[LAK on r²SCAN geometries] rhombohedral InGaZnO₄ (R3m) with Ce substituting for 11.1% of the Zn (1.4×10²¹ dopants per cm³), Ga and Zn ordered into separate layers, periodic impurities in the neutral charge state, lattice vectors from r2SCAN before doping, SOC off (remark: not checked against measurements): mean energy of the minority-spin Ce f level in the conduction band (above the valence band edge) = 5.64 eV, bottom of the minority-spin Ce f level in the conduction band (above the valence band edge) = 5.02 eV, top of the minority-spin Ce f level in the conduction band (above the valence band edge) = 6.77 eV, filling of the minority-spin Ce f level in the conduction band = 0.0 %, share on Ce of the minority-spin Ce f level in the conduction band = 72 %
[r2SCAN] MgZnO₂:Ce (space group Pmc2₁) with Ce substituting 12.5% of Mg, [Ce_Mg] = 2.6×10²¹ cm⁻³, ordered alloy phase, periodic dopants in the neutral charge state, undoped r2SCAN lattice vectors, spin-orbit effects omitted (remark: not checked against measurements): mean energy of the minority-spin Ce f level in the conduction band (above the valence band edge) = 5.92 eV, bottom of the minority-spin Ce f level in the conduction band (above the valence band edge) = 5.00 eV, top of the minority-spin Ce f level in the conduction band (above the valence band edge) = 8.44 eV, filling of the minority-spin Ce f level in the conduction band = 0.0 %, share on Ce of the minority-spin Ce f level in the conduction band = 76 %